Computed values

w-Al0.67Sc0.33N:Ga with Ga at 8.33% of cation sites, (0001) film at 0% biaxial strain, one quasi-random Al28Sc16Ga4N48 cell, uniform polarization reversal through the layered hexagonal structure by r2SCAN+rVV10 (remark: this method missed its lab check; real films switch at far lower fields) => intrinsic Ec from the steepest slope of the path (forward) 22.8 MV/cm, intrinsic coercive field for backward switching, from the steepest slope of the energy path 22.9 MV/cm
Sn-alloyed polar Pca2₁ HfO2 with Sn on 25% of cation sites, stress-free, one quasi-random Hf24Sn8O64 cell, uniform polarization reversal with the polar and spacer layers swapping roles by r2SCAN+rVV10 (remark: this method missed its lab check; the path passes a structure below both polar states; real films switch at far lower fields) => intrinsic Ec from the steepest slope of the path (forward) 12.8 MV/cm, intrinsic coercive field for backward switching, from the steepest slope of the energy path 14.8 MV/cm
polar orthorhombic (Pca21) Hf0.5Zr0.5O2, stress-free, one quasi-random Hf16Zr16O64 cell, uniform polarization reversal with the polar and spacer layers swapping roles by PBEsol (remark: the same calculation in r2SCAN+rVV10 missed its lab check; another path to the same state is lower; real films switch at far lower fields) => intrinsic Ec from the steepest slope of the path (forward) 16.8 MV/cm, intrinsic coercive field for backward switching, from the steepest slope of the energy path 16.9 MV/cm
O-doped wurtzite Al0.75Sc0.25N with O on 6.25% of anion sites and charge-compensating vacancies on 2.08% of cation sites, stress-free, one quasi-random Al35Sc12N45O3 cell, uniform polarization reversal through the layered hexagonal structure by LDA (remark: the same calculation in r2SCAN+rVV10 missed its lab check; real films switch at far lower fields) => intrinsic Ec from the steepest slope of the path (forward) 14.9 MV/cm, intrinsic coercive field for backward switching, from the steepest slope of the energy path 13.0 MV/cm
polar orthorhombic (Pca21) Hf0.5Zr0.5O2 with Ga on 3.12% of the cation sites, Sc on 3.12% of the cation sites and compensating vacancies on 1.56% of the O sites, stress-free, one quasi-random Hf15Zr15GaScO63 cell, uniform polarization reversal with the polar and spacer layers swapping roles by PBEsol (remark: the same calculation in r2SCAN+rVV10 missed its lab check; another path to the same state is lower; real films switch at far lower fields) => intrinsic Ec from the steepest slope of the path (forward) 16.6 MV/cm, intrinsic coercive field for backward switching, from the steepest slope of the energy path 13.0 MV/cm
polar o-Hf0.5Zr0.5O2 with 3.12% of the cations replaced by Ca and 1.56% of the O sites left vacant as compensation, (001) film at -3% biaxial strain, one quasi-random Zr16Hf15CaO63 cell, uniform polarization reversal with oxygen crossing the cation planes, through Pbcm by r2SCAN+rVV10 (remark: this method missed its lab check; real films switch at far lower fields) => intrinsic Ec from the steepest slope of the path (forward) 17.4 MV/cm, intrinsic coercive field for backward switching, from the steepest slope of the energy path 19.1 MV/cm
w-AlN:Lu with Lu at 16.7% of cation sites, (0001) film at +2% biaxial strain, one quasi-random Al40Lu8N48 cell, uniform polarization reversal through the layered hexagonal structure by r2SCAN (remark: the same calculation in r2SCAN+rVV10 missed its lab check; real films switch at far lower fields) => intrinsic Ec from the steepest slope of the path (forward) 25.2 MV/cm, intrinsic coercive field for backward switching, from the steepest slope of the energy path 25.3 MV/cm
polar o-Hf0.5Zr0.5O2 with 6.25% of the cations replaced by Ga and 1.56% of the O sites left vacant as compensation, (001) film at -3% biaxial strain, one quasi-random Hf15Zr15Ga2O63 cell, uniform polarization reversal with oxygen crossing the cation planes, through Pbcm by r2SCAN (remark: the same calculation in r2SCAN+rVV10 missed its lab check; real films switch at far lower fields) => intrinsic Ec from the steepest slope of the path (forward) 13.9 MV/cm, intrinsic coercive field for backward switching, from the steepest slope of the energy path 12.8 MV/cm